First-principles data

Formula, Symmetry, Case, Method, Remark, Work function φ [eV]
Au₄Ba₃, -, "thin (010)-oriented layer, t ≈ 12 Å, outermost Au atoms replaced with Ag", hybrid DFT (HSE06), doubtful: this k-mesh is coarse for a metal, 2.6
La5YAs6, C2/m, "(010) surface, 12.8 Å film", DFT (PBEsol), -, 3.3
ZnPt₂Ge₂(0001) slab, #164, t_film = 10.3 Å, DFT (r2SCAN), doubtful, 4.7
Ga₄CoRh₃(1 1 0) slab, #123, t_film = 6.3 Å, DFT (PBEsol), -, 4.9
Zr2SbP, P63/mmc, "(11-20) surface, 7.6 Å film", DFT (r2SCAN), -, 4.0
SnPtMg₂(112̄0) slab, #194, t_film = 11.5 Å, AM05, -, 3.8
GaRuMnTa(1 1 0) slab, #216, t_film = 8.5 Å, DFT (PBEsol), -, 4.7
Zr3NbGa2C2, P3m1, "(11-20) surface, 4.9 Å film", hybrid DFT (HSE06), -, 3.4
Ni₂PtCo₂(101̄1) slab, #166, t_film = 6.7 Å, DFT (r2SCAN), -, 4.8
CoMo₂B₂, -, "thin (100)-oriented layer, ~11 Å thick", DFT (r2SCAN), -, 4.4
Mo₄WSi₃(1 0 1) slab, #140, t_film = 4.4 Å, MVS, -, 4.6
MgScZnIn, F-43m, "(110) surface, 16.8 Å film", DFT (PBEsol), -, 4.2
YLa₂Mg(1 0 0) slab, #119, t_film = 7.4 Å, DFT (r2SCAN), -, 3.0
Ti₂Hf₃Se₁₀, -, "Ta replacing Hf (Ta_Hf) (site 2 of 2) in a sheet, 1 out of 6", TM, -, 5.1
MgY6Ru5, Immm, "(001) surface, 7.2 Å film", hybrid DFT (HSE06), -, 3.6
Sn₂NbS₆, -, "neutral Sn vacancy defect (Vac_Sn) in a sheet, 36-atom simulation cell", SOGGA, -, 6.4
In₄PdPt₂, -, "thin (101̄1)-oriented layer, thickness: approx. 7 Å, indexing: ordered cell, substitution: Al for outermost In", DFT (r2SCAN), -, 4.4
SnTe3, P4/nmm, "(100) surface, 8.8 Å film", DFT (r2SCAN), "doubtful: the cells may differ in a second way, such as a distortion that only some of them made, so their differences needn't come from the stated change", 4.5
VMoC₂(101̄0) slab, #164, t_film = 12.4 Å, hybrid DFT (HSE06), -, 4.6
Co₄WTi₅(1 0 1) slab, #123, t_film = 11.8 Å, r2SCAN+rVV10, -, 4.2
NiAs-type CoSb(112̄0) slab, -, t_film = 7.6 Å, DFT (LDA), -, 4.8
RuCaP, -, "thin (100)-oriented layer, thickness: approx. 12 Å, indexing: ordered cell, substitution: Sr for outermost Ca", hybrid DFT (HSE06), -, 2.7
ZnSc₂Mg(1 1 0) slab, #123, t_film = 9.4 Å, optB86b-vdW, -, 3.8
Sn₂Ni₂Sr₂N(0 1 0) slab, #12, t_film = 6.2 Å, DFT (r2SCAN), -, 3.5